Simulation summary

Task: estimate the PBE0-D3(BJ)/SMD//B3LYP-D4 result for the reaction of [Si(OH)(BH3)(SiH3)2]⁻ with CH3C(O)OOH in water to give [Si(OH)(BH3)(SiH3)(OSiH3)]⁻ and CH3COOH (non-ionized species at 1 mol·L⁻¹ in pure water, solvent not modeled explicitly) (remark: checked against only a few measurements).
Answer: Gibbs free energy of reaction at 25 °C -494.9 kJ/mol

Q: What does PBEsol ΔSCF on r2SCAN geometries give for a B substitutional on Mg in magnesia (Fm-3m, No. 225) (charge -1, atom: O with 5 Mg at 1.96 to 2.05 Å, 3.0 Å from the defect) (remark: such values missed their lab check)?
A: The O 1s core-level shift (CLS) referenced to the ideal bulk crystal is -1.28 eV.

Task: estimate the r2SCAN result for diffusion of the Ga(In)-V(In) complex in zincblende indium(III) phosphide (path: the lowest for long-range travel, charge -3) (remark: this method missed its lab check).
Answer: migration barrier at a hydrostatic volumetric strain of -1.5% 2.258 eV, migration barrier at a hydrostatic volumetric strain of +1.5% 2.262 eV, Em at -2% biaxial (001) in-plane strain, most favourable orientation 2.065 eV, Em at +2% biaxial (001) in-plane strain, most favourable orientation 2.117 eV, minimum hopping barrier among orientations at ε = -1% under uniaxial stress σ ∥ [110] 2.205 eV and minimum hopping barrier among orientations at ε = +1% under uniaxial stress σ ∥ [110] 2.241 eV

Task: estimate the r2SCAN+rVV10 result for a freestanding Hf0.5Zr0.5O2 membrane with (100) faces and 4 cation layers, derived from the polar oIII polymorph (Pca2_1) (c as the polar axis, Hf layers alternating with Zr layers, each surface carrying 2 adsorbed H2O per 26 Å²) (remark: not checked against measurements).
Answer: mean metal–H2O distance for H2O bonded to 1 metal atom at the negative polar face 2.34 angstrom and mean atoms-in-molecules (AIM) charge of H2O linked to 1 cation on the negatively poled face 0.01 e

Task: estimate the r2SCAN+rVV10 result for the reaction OH* + Hacac → acac* + H2O (Hacac = acetylacetone (enol)) on TiN(111), with a full layer of O in the places of the next N, and H on one O in three (0.93 nm² cell).
Answer: d_Ti-O (new bond, product state) 2.16 angstrom

Task: estimate the rev-vdW-DF2 result for bond scission in adsorbed SiH2Br2 yielding SiHBr2* + H* on the Si/Ti-terminated (131) plane of the C54 polymorph of TiSi2 (Miller indices for a < b < c) (remark: the barrier may be too low, as DFT didn't follow the whole path; it probably has a faster way to split).
Answer: TS Si···H distance (bond cleavage) 2.15 angstrom, imaginary frequency of the transition state (magnitude, rigid slab) 648 1/cm, total net Bader charge of the adsorbed species in the TS geometry -1.15 e and zero-point energy correction to the forward activation energy -0.09 eV

Task: estimate the PBEsol ΔSCF on r2SCAN+rVV10 geometries result for a Hf atom (in C10H26HfN3; bonded to 3 N, and to 2 O of the surface) of the adsorbed product of the step O-Hf(NEt2)3* → O-Hf(NHEt)(NEt2)2* + CH2=CH2 (earlier: Hf(NEt2)4 binds at O-H and loses NEt2 as HNEt2) on silanol-terminated SiO2 (α-cristobalite, (101) face) with 4.9 single ≡Si–OH sites per nm² (coverage = 0.61/nm2) (remark: not checked against measurements; the product may have lower forms; less sure for a transition metal in a compound).
Answer: core-level Hf 4f7/2 binding-energy shift (relative to Hf bonded to 4 N in gaseous Hf(NEt2)4) 0.84 eV

Q: What does r2SCAN+rVV10 give for the etch step *NH2 + *NH → *N + NH3(g) (NH3 forming from NH2 and a neighbouring NH; once the site has reacted with 3 HCl) on bare GaN(10-10) (0.99 nm² cell) (remark: the initial surface may have a lower form)?
A: The zero-point correction to the activation barrier is -0.18 eV and the zero-point correction to the reaction energy (to the separated products) is -0.16 eV.